Simulation summary

At the HSE06 level, V_O defect in the interface region of a-SiO2 on a-InGaZnO4, interface model 2 (distance to interface 2 = 1.8 Å, in a-SiO2, nearest neighbors 1 × In, 1 × Si) (remark: one site in one model; one charge is only metastable; not converged with the cell's size; this method missed its lab check) shows an E(+2/+1) − E_V, with E_V of amorphous InGaZnO4 of 3.39 eV, a (+2/+1) charge transition level below the CBM of amorphous InGaZnO4 of -0.76 eV, an E(+2/+1) − E_V, with E_V of amorphous SiO2 of 4.21 eV, a (+2/+1) charge transition level below the CBM of amorphous SiO2 of 3.26 eV, an E(+2/0) − E_V, with E_V of amorphous InGaZnO4 of 2.79 eV and a (+2/0) charge transition level below the CBM of amorphous InGaZnO4 of -0.17 eV. At the r2SCAN level, V_O–2Cl complex near the interface of a-Al2O3 on a-InGaZnO4 (0.6 angstroms inside the Al2O3 (amorphous) from interface 1) (remark: one site in one model; one charge is only metastable; the glass itself may hold the carrier; the same calculation in HSE06 missed its lab check) shows an E(+2/+1) − E_V, with E_V of amorphous InGaZnO4 of 0.20 eV, an E(+2/0) − E_V, with E_V of amorphous InGaZnO4 of 0.01 eV and an E(+1/0) − E_V, with E_V of amorphous InGaZnO4 of -0.19 eV.